Computed values

## GaF3(01-12) on top of MgV2O6(001)
r²SCAN+rVV10 results
work of separation: 0.684 J/m²
shortest distance across: 1.92 Å
interface dipole: 1.86 eV

## Nb3B4(001) on top of Ru5Si3(010)
r²SCAN+rVV10 results
work of separation: 4.78 J/m²
shortest distance across: 2.28 Å
contact potential: -0.705 eV

## Cu(100) on top of Cu3NbS4(100)
r²SCAN+rVV10 results
remark: this method failed a lab check: work of separation
work of separation: 1.10 J/m²

## NdGa2(10-12) on top of LiF(100)
r²SCAN+rVV10 results
remark: this method failed a lab check: work of separation
work of separation: 0.481 J/m²

## Au(111) on top of BiNbO4(010)
r²SCAN+rVV10 results
remark: this method failed a lab check: work of separation
work of separation: 0.465 J/m²

## ferroelectric orthorhombic ZrO2(100) on top of Si2N2O(110)
r²SCAN+rVV10 results
work of separation: 2.73 J/m²
shortest distance across: 1.66 Å
interface dipole: -0.632 eV

## interface of Si1−xGex (x = 0.25) with Si1−xGex (x = 0.5625) (substrate: Si(001))
HSE06 with spin–orbit coupling results
electron barrier from the first layer into the second: 0.121 eV
hole barrier from the first layer into the second: -0.323 eV
calculated first layer's gap: 0.935 eV
calculated second layer's gap: 0.733 eV

## GaN/a-Hf0.5Sn0.5O1.22N0.52 interface
r²SCAN with hybrid band edges results
remark: a learned potential made the glass; this method failed a lab check: barrier for electrons
electron barrier: -0.263 eV